[the study of a defect (r²SCAN, against HSE06's band edges, with one trapped carrier's self-interaction removed)] kesterite ZnAg2GeS4, substitutional Ga on the Zn site: defect formation enthalpy at mid-gap EF under the growth conditions most favourable to the defect = 0.16 eV
[the study of a defect (r²SCAN+rVV10, against HSE06's band edges, with one trapped carrier's self-interaction removed)] monoclinic ZnCd2S3 [Cc], substitutional P on the S site: defect formation enthalpy at mid-gap EF under the growth conditions most favourable to the defect = 1.07 eV